Computed values

CrCsSe2 (R-3m, rhombohedral) / PBEsol / lowest q = 0 optical phonon frequency ν_opt (minus sign if imaginary) 61.12 cm-1
Sc3Ni2Ag (P4/mmm), +2.4% biaxial strain in the (100) plane / LAK / N(E) within ~0.2 eV of EF 0.671 states/eV per atom
Ba3O9Ti2Zr (Pmm2, orthorhombic), at 3 GPa / r2SCAN / volume per atom 13.4 A^3/atom
C6H2B2Cl2Se4 (P-1), -2% biaxial strain in the (001) plane / BEEF-vdW (remark: doubtful) / hole conductivity effective mass (directional harmonic mean) 2.432 m_0